Simulation summary

| Crystal | Symmetry | Case | Functional | Remark | Result |
|---|---|---|---|---|---|
| polar o-phase (Pca21) Hf$_{0.5}$Zr$_{0.5}$O$_{2}$ (001) layer between two grounded Si-terminated CoSi$_{2}$ (001) contacts | - | 8 cation planes thick, ordered alloy, fluorite-type CoSi2 strained to fit the film, abrupt single-domain model, polarization counted from cubic fluorite, with 1/2 F added for each outermost cation at its top interface, polarized toward the top interface | LDA on r2SCAN+rVV10 geometries | the same calculation in HSE06 missed its lab check; the electrode is strained by up to 5.1% | electron barrier (interface that the polarization points away from) 1.20 eV; electron barrier (interface that the polarization points toward) 1.23 eV; hole barrier (interface that the polarization points away from) 2.77 eV; hole barrier (interface that the polarization points toward) 2.73 eV |
| non-crystalline In-Ga oxide of metal composition In:Ga = 1:1 | - | Ga atom (with a share of the trapped electrons; neighbours O at 1.87, 1.97 and 2.04 Å; nearest metal Ga at 2.54 Å; 3.99 Å from the defect) at an O vacancy holding one H (charge -1; as H on metal; the missing O was bonded to 2 In and 2 Ga; nearest metals Ga at 1.9 Å, In at 2.1 Å, In at 2.2 Å, Ga at 2.3 Å and Ga at 3.6 Å) | LAK on r2SCAN geometries | such values missed their lab check; a learned potential made the glass; metals trap two of the electrons, and in HSE06 such forms are almost never as stable as charge +1 | quadrupole coupling C_Q of ⁷¹Ga -31.6 MHz; field-gradient asymmetry η 0.79 |
| monoclinic zirconium dioxide | - | N–N defect pair (N$_\text{O}$–N$_\text{O}$), charge +1, spin 1/2, on the O site with 3 Zr at a mean 2.09 Å and the O site with 3 Zr at a mean 2.09 Å, about C1 symmetry, nucleus: O with 3 Zr at 2.06 to 2.12 Å, 2.74 Å from the atom with the most spin | DFT-HSE06 | - | net p spin on the atom (in its PAW sphere) 0.014 electrons |
| single layer of NbOI$_{2}$-type NbOI$_{2}$ | - | +4% strain along the metal-oxygen chains with the halogen-bridged axis fixed, relaxed starting from the polar phase | r2SCAN+rVV10 | this method missed its lab check | polar displacement of the metals along the metal-oxygen chain axis 0.243 Å |
| Ru (ruthenium) | P6$_{3}$/mmc, #194 | ordered alloy formed by replacing 1 out of every 16 Ru atoms with Ge, neutral Ru$_{15}$Ge supercell, space group P-6m2, uniaxial tension along [0001], all other stress components relaxed | DFT-r2SCAN | run without spin, though a magnetic state lies lower at the highest stress | transverse strain (along [2-1-10], at 1% tensile strain) -0.3 %; transverse strain (along [2-1-10], at 2.5% tensile strain) -0.6 %; transverse strain (along [2-1-10], at 5% tensile strain) -1.1 %; transverse strain (along [2-1-10], at 7.5% tensile strain) -1.6 %; transverse strain (along [2-1-10], at 8.8% tensile strain) -1.8 %; transverse strain (along [2-1-10], at 10% tensile strain) -2.0 % |
| monoclinic hafnia | - | Cu–Lu defect pair (Cu$_\text{i}$–Lu$_\text{Hf}$), charge -2, atom: Lu with 7 O at 2.20 to 2.33 Å and 1 Cu at 2.60 Å, part of the defect | r2SCAN ΔSCF | such values missed their lab check, which had only other elements | core-level Lu 4d binding-energy shift (relative to Lu on Hf's site at charge -1) -0.10 eV; initial-state part of the Lu 4d shift (relative to Lu on Hf's site at charge -1) 0.09 eV; final-state (screening) part of the Lu 4d shift (relative to Lu on Hf's site at charge -1) -0.19 eV |
| one-layer-thick 2D WS$_{2}$ | - | one impact of a neutral 15 eV Ar atom, 0° incidence (along the surface normal), flight line 0.49 Å from S at the top and 1.42 Å from W 1.6 Å beneath the top, slab temperature 0 K, depth = distance below the highest host atom, negative if above | r2SCAN molecular dynamics | one trajectory, not a mean | distance from the projectile to its nearest atom (at 1.3 fs) 3.72 Å; distance from the projectile to its nearest atom (at 8.9 fs) 3.08 Å; distance from the projectile to its nearest atom (at 16.7 fs) 2.46 Å; distance from the projectile to its nearest atom (at 25.1 fs) 1.93 Å; distance from the projectile to its nearest atom (at 29.3 fs) 1.83 Å; distance from the projectile to its nearest atom (at 42.4 fs) 2.20 Å |
| germanium-I | - | N–C defect pair (N$_\text{Ge}$–C$_\text{Ge}$), at the measured lattice, charge -2, spin 1/2, about C1 symmetry, nucleus: Ge with 4 Ge at 2.46 to 2.52 Å, 5.59 Å from the atom with the most spin | r2SCAN on HSE06 geometries | probably depends on the cell's size | net spin on the atom (in its Voronoi cell) 0.029 electrons |
| reaction Ti(CH3)Cp2* → TiCp2* + CH3* on N/Ti-terminated TiN(100) | - | - | harmonic transition-state theory on r2SCAN+rVV10//rev-vdW-DF2 | the same calculation in rev-vdW-DF2 missed its lab check on barriers; the barrier may be far too high, as the path may not begin at the reactant's lowest pose | log10 of the forward rate constant in s⁻¹ (200 °C) -2.0; log10 of the forward rate constant in s⁻¹ (300 °C) 0.5; log10 of the forward rate constant in s⁻¹ (400 °C) 2.4; log10 of the backward rate constant in s⁻¹ (300 °C, per site at unit coverages) 5.9 |
| amorphous In-Ga oxide (In:Ga = 1:5) | - | O atom (bonded to 1 In and 3 Ga; 3.08 Å from the defect) at interstitial H (charge +1; as a hydroxyl; nearest metals Ga at 2.5 Å, In at 2.6 Å, Ga at 2.6 Å, Ga at 2.7 Å and In at 2.8 Å) | HSE06 on r2SCAN geometries | such values missed their lab check; a learned potential made the glass | quadrupole coupling C_Q of ¹⁷O 3.10 MHz |
| non-crystalline In-Zn oxide of metal composition In:Zn = 2:1 | - | O atom (neighbours In at 2.05 Å (which has 5 O), In at 2.13 Å (4 O), In at 2.19 Å (5 O); 3.24 Å from the defect) at an O vacancy (charge 0; the missing O was bonded to 3 In and 1 Zn; nearest metals In at 2.0 Å, In at 2.1 Å, In at 2.5 Å, Zn at 2.8 Å and In at 3.0 Å) | r2SCAN ΔSCF | not checked against measurements; a learned potential made the glass; it may ionize in a larger cell | core-level O 1s binding-energy shift (relative to its element's mean in the defect-free film) -0.45 eV |
| gaseous Pd(OH)2 | - | name: dihydroxopalladium | G0W0@ωB97X-D3(BJ)//ωB97X-D3(BJ) | not checked against measurements | binding energy of occupied level 1 (counted from the highest, with levels of like energy grouped) 10.0 eV; binding energy of occupied level 2 (counted from the highest, with levels of like energy grouped) 10.2 eV; binding energy of occupied level 3 (counted from the highest, with levels of like energy grouped) 10.4 eV; binding energy of occupied level 4 (counted from the highest, with levels of like energy grouped) 10.6 eV; binding energy of occupied level 5 (counted from the highest, with levels of like energy grouped) 11.2 eV; binding energy of occupied level 6 (counted from the highest, with levels of like energy grouped) 11.2 eV |
| H-occupied O vacancy in amorphous In-Si oxide with In:Si = 5:1 | - | site-averaged | HSE06 (relaxed in HSE06) | a learned potential made the glass; not checked against measurements; leaves out levels buried in the valence band, so may be too shallow; some of its traps are shallow in r2SCAN, and may ionise in a larger cell | filled Kohn-Sham defect level relative to the conduction band minimum (charge -1) -0.80 eV |
| clean (110) face of GeO$_{2}$ in the tetragonal rutile structure | - | etch step ClF3(g) → ClF2 (on 1 O) + F (on 1 Ge) (ClF3 breaking its Cl-F bond), 1.07 nm² surface cell | r2SCAN+rVV10 | sensitive to the slab's thickness; charges from the smooth valence density | total Bader charge of the atoms that came from the gas (with the products adsorbed) -0.23 e |
| wurtzite BeO with Zn on 41.7% of the cation sites | - | stress-free, one quasi-random Be28Zn20O48 cell, uniform polarization reversal through the layered hexagonal structure | HSE06 on r2SCAN+rVV10 geometries | - | calculated band gap (at the transition state) 4.6 eV |
| alpha-quartz silica | P3$_{2}$21, #154 | Hg substituting for Si, charge +1, spin 3/2, about C1 symmetry, nucleus: Hg with 2 O at 1.93 to 1.98 Å, part of the defect, 2.49 Å from the atom with the most spin | DFT-HSE06 | a lower, rearranged state exists; the ground state is unsure | net spin on the atom (in its Voronoi cell) 0.088 electrons; net s spin on the atom (in its PAW sphere) -0.013 electrons; net p spin on the atom (in its PAW sphere) -0.008 electrons; net d spin on the atom (in its PAW sphere) 0.098 electrons |
| beta-silicon carbide | - | Cr in an interstitial position, charge state +1, 5 unpaired electrons | PBEsol (partly with r2SCAN force constants) + T-matrix | not checked against measurements; the defect's scattering is probably a little low; a charged defect's resonance can depend on the cell's size; leaves out scattering by the defect's spin or reorientation | lowest resonant phonon-scattering frequency (sharp or broad, from the scattering phase shifts) 7.1 THz |
| gaseous FeI(CO)4 | - | name: tetracarbonyliodoiron | binary-encounter-Bethe (BEB) theory on G0W0 levels//ωB97X-D3(BJ) | not checked against measurements | electron-impact ionization rate coefficient (Maxwellian electrons, kT = 2 eV) 7.9e-16 m³/s; electron-impact ionization rate coefficient (Maxwellian electrons, kT = 3 eV) 5e-15 m³/s; electron-impact ionization rate coefficient (Maxwellian electrons, kT = 5 eV) 2.7e-14 m³/s; electron-impact ionization rate coefficient (Maxwellian electrons, kT = 10 eV) 1.3e-13 m³/s |
| the reaction Ni(acac)* → Ni(CH3C(O)CHC(CH2)O)* + H* on Al-terminated NiAl(100) | - | acac: acetylacetonate | RPBE//rev-vdW-DF2 | - | activation barrier from the adsorbed reactant 0.97 eV |
| amorphous HfAl2O5 | - | one Ne atom, at one cell's bottleneck, in a ring of 2 Al, 2 Hf and 4 O atoms, centred 1.65 Å from the nearest atom of the undisturbed glass, closest contact Ne to Al 2.11 Å, at the transition state | r2SCAN+rVV10 | a learned potential made the glass; bonds of the glass change | Bader charge of Ne -0.07 e; largest displacement of an atom of the glass 0.51 Å; strain energy of the glass 1.12 eV |
| crystalline ZnBr$_{2}$ | - | framework phase, space-group symmetry I41/acd, 16 f.u. in the primitive cell | rev-vdW-DF2 | this method missed its lab check on differences between like compounds; melting and decomposition are ignored; this functional's sublimation energies depend on the pseudopotentials | log10 of the vapor pressure in Pa (25 °C) -8.3; log10 of the vapor pressure in Pa (250 °C) 1.1; log10 of the vapor pressure in Pa (300 °C) 2.2; log10 of the vapor pressure in Pa (350 °C) 3.0; sublimation temperature at a vapor pressure of 1 Torr 572 K |
| Al$_{2}$O$_{3}$ on (0001) GaN | - | Al atom (bonded to 1 H at 1.67 Å and 4 O at 1.82 to 1.93 Å; bonded to the added H; 2.0 Å into the amorphous Al2O3 from the interface at the Ga face (0001) of GaN) at an O vacancy with added 2 H (charge 0; 0.7 Å into the amorphous Al2O3 from the interface at the Ga face (0001) of GaN) in a stack | PBEsol ΔSCF on HSE06 geometries | atoms' shifts narrowly missed their lab check; one small model of the interface; the glass has partly ordered; the frozen core made Al's shifts 12% off in test molecules | core-level Al 2p binding-energy shift (relative to the same atom without the defect) -0.15 eV; initial-state part of the Al 2p shift (relative to the same atom without the defect) 0.11 eV; final-state (screening) part of the Al 2p shift (relative to the same atom without the defect) -0.26 eV |
| amorphous multicomponent oxide with In, Ga and Zn cations in a mole ratio of 2:1:1 | - | Zn atom (bonded to 4 O; 3.11 Å from the defect) at an O vacancy with one H 2.6 Å away (charge -1; as H on metal; the missing O was bonded to 2 In and 2 Zn; the metals nearest to the vacant site are Zn at 1.6 Å, In at 1.9 Å, In at 2.1 Å, Zn at 2.5 Å and Zn at 3.5 Å) | LAK on r2SCAN geometries | such values missed their lab check; a learned potential made the glass; metals trap two of the electrons, and in HSE06 such forms are almost never as stable as charge +1 | quadrupole coupling C_Q of ⁶⁷Zn -18.3 MHz |
| one adsorbed H atom on an Mo(211) substrate | - | - | transition-state theory on r2SCAN+rVV10 | this method missed its lab check on barriers; the slab's magnetism may be an artefact | rate per path of hopping in the second easiest direction (25 °C) 170000 s⁻¹; rate per path of hopping in the second easiest direction (100 °C) 6.3e+06 s⁻¹; rate per path of hopping in the second easiest direction (250 °C) 4e+08 s⁻¹; rate per path of hopping in the second easiest direction (400 °C) 4.1e+09 s⁻¹ |